Crystal & Case & Functional & Remark & Thermodynamic threshold (T = 0 K) [eV] \\
\hline
gas-phase dissociative electron attachment e⁻ + Al(EtCp) → Al + EtCp⁻ & - & B2GP-PLYP-D3(BJ)//ωB97X-D3(BJ) & not checked against measurements & 2.20 \\
the gas-phase dissociative electron attachment e⁻ + PtOBr → PtBr + O⁻ & - & B2GP-PLYP-D3(BJ)//ωB97X-D3(BJ) & not checked against measurements; a ground state's spin is unsure & 2.45 \\
gas-phase electron-impact dissociative ionization SiH(OH)$_2$ + e⁻ → H⁺ + Si(OH)$_2$ + 2e⁻ & - & r2SCAN-D4//ωB97X-D3(BJ) & not checked against measurements & 15.55 \\
dipolar dissociation (DD) channel e⁻ + Ir(OH)$_3$ → [OH]⁻ + [Ir(OH)$_2$]⁺ + e⁻ (gas phase) & - & ωB97M-V//ωB97X-D3(BJ) & not checked against measurements; includes a large, rough spin-orbit shift & 10.08 \\
dissociative ionization of gas-phase AsCl$_3$ by electron impact to give AsCl$_2$⁺ + Cl + 2e⁻ & - & PBE0-D3(BJ)//ωB97X-D3(BJ) & not checked against measurements & 11.82 \\
dissociative ionization of gaseous NbO(NH$_2$) to NbO⁺ + NH$_2$ + 2e⁻ by electron impact & - & PBE0-D3(BJ)//ωB97X-D3(BJ) & not checked against measurements & 10.77 \\
dissociative ionization of gas-phase GeH$_2$I$_2$ by electron impact to give GeHI$_2$⁺ + H + 2e⁻ & - & PBE0-D3(BJ)//ωB97X-D3(BJ) & not checked against measurements & 10.69 \\
gas-phase dissociative electron attachment e⁻ + ZrMeF3 → ZrF3 + CH3⁻ & - & ωB97M-V//ωB97X-D3(BJ) & not checked against measurements & 3.12 \\
the gas-phase dissociative electron attachment e⁻ + IrO2H2 → Ir(O)H2 + O⁻ & - & B2GP-PLYP-D3(BJ)//ωB97X-D3(BJ) & not checked against measurements & 3.61 \\
gas-phase dissociative ionization e⁻ + RhCp(CNMe) → RhCp + CNMe⁺ + 2 e⁻ & CNMe: methyl isocyanide & PBE0-D3(BJ)//ωB97X-D3(BJ) & not checked against measurements; a ground state's spin is unsure & 13.18 \\
the gas-phase dissociative electron attachment e⁻ + MeOCH2CH2OMe → CH3OCH2CH2 + OCH3⁻ & parent molecule: 1,2-dimethoxyethane & CCSD(T)//ωB97X-D3(BJ) & not checked against measurements & 2.07 \\
the gas-phase ion-pair formation e⁻ + AlMe2Ph → AlMe2⁺ + Ph⁻ + e⁻ & - & r2SCAN-D4//ωB97X-D3(BJ) & not checked against measurements & 9.12 \\
gas-phase dissociative electron attachment e⁻ + SiMe(NMe2)3 → Si(NMe2)3 + CH3⁻ & - & r2SCAN-D4//ωB97X-D3(BJ) & not checked against measurements & 3.69 \\
gas-phase ion-pair formation e⁻ + SiEt2Cl2 → SiEt2Cl⁺ + Cl⁻ + e⁻ & - & ωB97M-V//ωB97X-D3(BJ) & not checked against measurements & 7.86 \\
gas-phase dissociative electron attachment e⁻ + SnMe2Cl2 → SnMeCl2 + CH3⁻ & - & r2SCAN-D4//ωB97X-D3(BJ) & not checked against measurements & 2.73 \\
gas-phase dissociative ionization e⁻ + Ru(allyl)I(CO) → Ru(allyl)I⁺ + CO + 2 e⁻ & - & ωB97M-V//ωB97X-D3(BJ) & not checked against measurements; far from the other functionals; a ground state's spin is unsure & 9.63 \\
the gas-phase ion-pair formation e⁻ + AuI → Au⁺ + I⁻ + e⁻ & - & r2SCAN-D4//ωB97X-D3(BJ) & not checked against measurements; includes a large, rough spin-orbit shift & 9.04 \\
electron-induced dipolar dissociation (DD) of an isolated MoF molecule into Mo⁺ and F⁻ & - & r2SCAN-D4//ωB97X-D3(BJ) & not checked against measurements & 9.01 \\
the gas-phase dissociative electron attachment e⁻ + TaCl2(OEt) → TaCl(OEt) + Cl⁻ & - & PBE0-D3(BJ)//ωB97X-D3(BJ) & not checked against measurements; a ground state's spin is unsure & 1.24 \\
the gas-phase dissociative electron attachment e⁻ + WF2Cl2 → WFCl2⁻ + F & - & ωB97M-V//ωB97X-D3(BJ) & not checked against measurements; a ground state's spin is unsure & 3.54 \\
gas-phase dissociative electron attachment e⁻ + MoO2Cl2(NMe3) → MoOCl2(NMe3) + O⁻ & - & B2GP-PLYP-D3(BJ)//ωB97X-D3(BJ) & not checked against measurements; a ground state's spin is unsure & 4.58 \\
gas-phase dissociative electron attachment e⁻ + PMe2(SMe) → PMe(SMe)⁻ + CH3 & - & PBE0-D3(BJ)//ωB97X-D3(BJ) & not checked against measurements & 1.82 \\
gas-phase dissociative ionization e⁻ + Mo(cod)(CO)3 → Mo(CO)3 + cod⁺ + 2 e⁻ & cod: 1,5-cyclooctadiene & r2SCAN-D4//ωB97X-D3(BJ) & not checked against measurements & 10.63 \\
gas-phase ion-pair formation e⁻ + AlCl2(NMe2) → AlCl2⁻ + NMe2⁺ + e⁻ & - & CCSD(T)//ωB97X-D3(BJ) & not checked against measurements; a ground state's spin is unsure; the ion is taken intact, though it has a lower isomer & 10.67 \\
the gas-phase ion-pair formation e⁻ + B2(OH)4 → B(OH)2⁺ + B(OH)2⁻ + e⁻ & parent molecule: tetrahydroxydiboron & CCSD(T)//ωB97X-D3(BJ) & not checked against measurements & 10.64 \\
electron-induced heterolytic cleavage FeO$_2$ → FeO⁺ + O⁻ in the gas phase & - & PBE0-D3(BJ)//ωB97X-D3(BJ) & not checked against measurements; a ground state's spin is unsure & 11.01 \\
gas-phase dissociative ionization e⁻ + ZnCl(NMe2) → Zn(NMe2)⁺ + Cl + 2 e⁻ & - & ωB97M-V//ωB97X-D3(BJ) & not checked against measurements & 11.89 \\
gas-phase dissociative ionization e⁻ + iBu → CH3CH(CH)CH3 + H⁺ + 2 e⁻ & parent molecule: isobutyl radical & r2SCAN-D4//ωB97X-D3(BJ) & not checked against measurements & 18.08 \\
the gas-phase ion-pair formation e⁻ + W(C6H6) → W⁻ + C6H6⁺ + e⁻ & - & r2SCAN-D4//ωB97X-D3(BJ) & not checked against measurements; a ground state's spin is unsure & 10.10 \\
gas-phase ion-pair formation e⁻ + Hthd → (CH3)3CC(OH)CHCO⁻ (rearranged) + tBu⁺ + e⁻ & parent molecule: 2,2,6,6-tetramethyl-3,5-heptanedione (enol) & ωB97M-V//ωB97X-D3(BJ) & not checked against measurements & 7.37 \\
gas-phase dissociative ionization e⁻ + ZrCl4(OMe2) → ZrCl3(OMe2) + Cl⁺ + 2 e⁻ & - & PBE0-D3(BJ)//ωB97X-D3(BJ) & not checked against measurements & 17.64 \\
electron-induced heterolytic cleavage SiHBrI → SiHBr⁺ + I⁻ in the gas phase & - & ωB97M-V//ωB97X-D3(BJ) & not checked against measurements & 7.79 \\